Computed values

Within HSE06 hybrid DFT, Y₃CoAl₃Si₂ (yttrium cobalt aluminum silicide) in P6̄2m is found to have a theoretical energy gap of 0.00 eV.
Within PET-OMat-S (machine-learned potential), intermetallic Sc₃Cd₂In in P4/mmm (+1.2% equibiaxial strain in (100)) is found to have a V/N of 22.6 Å³ per atom.
SrRuCuZn in R3m was studied in DFT (PBEsol), where its theoretical energy gap equals 0.00 eV.
Within AM05, Zr2FeIn in P4/mmm is found to have a net magnetization of 0.18 μB/atom.
chlorothiazide form I (C₇H₆ClN₃O₄S₂) (+0.5% equibiaxial strain in (001)) was studied in HSE06+D3 (remark: doubtful), where its electron effective mass m* equals 4.70 m₀.
PbB₂Te₄ in I422 was studied in PET-OMat-S (machine-learned potential), where its ΔHf equals 0.13 eV per atom.
Within DFT (PBEsol), TiCo₂NiSi₅ (titanium cobalt nickel silicide) in P3m1 is found to have a V/N of 13.1 Å³ per atom.
β-V2O5 in P21/m was studied in vdW-DF-C09 (remark: doubtful), where its electron effective mass m* equals 1.00 m₀.